Simulation summary

At the binary-encounter-Bethe (BEB) theory on G0W0 levels//ωB97X-D3(BJ) level, gaseous Ti(NMe2)(OH)2 (name: (dimethylamido)dihydroxotitanium) (remark: not checked against measurements) shows a Maxwellian electron-impact ionization rate coefficient at T_e = 2 eV of 6.8e-16 m³/s, a Maxwellian electron-impact ionization rate coefficient at T_e = 3 eV of 4.4e-15 m³/s, a Maxwellian electron-impact ionization rate coefficient at T_e = 5 eV of 2.5e-14 m³/s and a Maxwellian electron-impact ionization rate coefficient at T_e = 10 eV of 1.2e-13 m³/s.
At the binary-encounter-Bethe (BEB) theory on Hartree-Fock orbitals with an ωB97M-V threshold level, gaseous ZrCp (name: (cyclopentadienyl)zirconium) (remark: not checked against measurements; a ground state's spin is unsure) shows a Maxwellian electron-impact ionization rate coefficient at T_e = 2 eV of 6e-15 m³/s, a Maxwellian electron-impact ionization rate coefficient at T_e = 3 eV of 2.1e-14 m³/s, a Maxwellian electron-impact ionization rate coefficient at T_e = 5 eV of 6.6e-14 m³/s and a Maxwellian electron-impact ionization rate coefficient at T_e = 10 eV of 2e-13 m³/s.